At the SCAN+rVV10 level, neutral Ga$_{\mathrm{Cr}}$ in Ti$_{2}$Cr$_{2}$GaS$_{8}$ in Imm2 (calculated in a cell of 26 atoms) shows an electronic DOS in a window of about ±0.4 eV centered on the Fermi energy of 0.115 states/eV per atom, a spin polarization near the Fermi level of 51.93 %, a net spin magnetic moment per cell of 10.89 μ_B and a largest local spin magnetic moment μ$_{spin}$ of 2.875 μ_B.
At the DFT-PBEsol level, the (001) facet of Ra$_{2}$AuO$_{3}$ in Immm (thickness t = 6.7 Å) shows an electronic DOS in a window of about ±0.2 eV centered on the Fermi energy of 0.070 states/eV per atom.